Calculated properties

| crystal | space group | system | theory | remark | isotropic hyperfine parameter a for ¹⁷O [MHz] | ¹⁷O dipolar hyperfine coupling T (A∥ = a_iso + 2T) [MHz] | electric quadrupole interaction constant eQV_zz/h of O-17 [MHz] | local spin population from Voronoi analysis [electrons] |
|---|---|---|---|---|---|---|---|---|
| HfO2 | #29 | N–F complex (N_O–F_O), charge +1, spin 1/2, on the O site with 3 Hf at a mean 2.10 Å and the O site with 3 Hf at a mean 2.10 Å, about C1 symmetry, nucleus: O with 3 Hf at 2.03 to 2.17 Å, 2.63 Å from the atom with the most spin | DD-PBE0 on HSE06 geometries | the electron may be partly the host's own | -16.0 | -8.07 | 1.82 | 0.047 |